Calculated properties

* Co2 Sc1 Sn3 (space group P4̄m2): DFT (r2SCAN) mean atomic volume 19 Å³/atom
* Ag3 Cu1 F6 (space group P2₁/c): DFT (r2SCAN) net magnetic moment μ 0.0 μB per atom
* I2 K5 Li1 O2 (space group Pbam): DFT (PBE) ρ 2.88 g/cm3, decomposition energy ΔE_d (compound minus competing phases) 37 meV/atom, cohesion energy 2.81 eV/atom
* Au3 La4 Si3 Zn4 (space group Amm2): DFT (r2SCAN) ΔE_f -0.7 eV/atom
* Be3 Ni2 Sc1 (space group P6/mmm): DFT (r2SCAN) ΔE_f -0.4 eV/atom
* Fe5 O9 Tl3 (space group C2): DFT (r2SCAN) ΔE_f -1.4 eV/atom
* Co2 Ge2 N8 U5 (space group I4/mmm): DFT (PBE) maximum magnetic moment on an individual atom 0.68 μ_B, magnetisation μ_0M 0.14 T, absolute spin polarisation at the Fermi level 60 %, min(E_non-FM) − E_FM 15 meV per magnetic atom
* K1 Nb1 O6 W1 (space group Pm): DFT (r2SCAN) ΔE_f -2.5 eV/atom